| compound | symmetry | system | functional | remark | surface energy [J m-2] |
|---|---|---|---|---|---|
| FeGa | R-3m | (10-11) slab | DFT-r2SCAN | - | 1.47 |
| ZrPd15In4 | P4/mmm | (112) slab | DFT-r2SCAN | - | 1.55 |
| MnTi3Se6 | R-3 | (0001) slab | DFT-r2SCAN | - | 0.42 |
| tetragonal PbVO3 | - | (101) slab | DFT-r2SCAN | may be polar | 0.70 |
| V4Mn3Os | Pmmm | (111) surface | DFT-r2SCAN | - | 2.64 |
| LiBH3 | C2/m | (001) slab | r2SCAN+rVV10 | - | 0.30 |
| antiperovskite Co3SnC | Pm-3m | (211) slab | DFT-r2SCAN | - | 1.73 |
| Y12Co6Te | Im-3 | (111) slab | DFT-r2SCAN | perhaps lowered by a distortion | 1.13 |
| Sr2IrNbO6 | C2/m | (100) surface | DFT-r2SCAN | - | 1.42 |
| TiAu4 | I4/m | (231) slab | DFT-r2SCAN | - | 1.28 |
| CaNi2SiAs | I4mm | (103) slab, treated as non-magnetic | DFT-r2SCAN | - | 1.03 |
| V8MoTc2 | C2/m | (20-1) slab | DFT-r2SCAN | - | 3.13 |
| Sr2O(CN2) | Pnma | (111) slab | DFT-r2SCAN | - | 0.65 |
| BaTeS3 | Pnma | (111) surface | r2SCAN+rVV10 | - | 0.41 |
| Bi5In2O12 | C2/m | (31-1) slab | r2SCAN+rVV10 | perhaps lowered by a distortion | 0.62 |
| CuBSeS | I212121 | (102) slab | DFT-r2SCAN | - | 0.39 |